crystal	symmetry	functional	remark	energy of mixing from Sr5Nb4O15 and Sr5V4O15 in the P-3m1 structure [meV/atom]
Sr5Nb3VO15	P3m1	PBEsol	doubtful: the cell and its end members may not have kept one structure	-6.83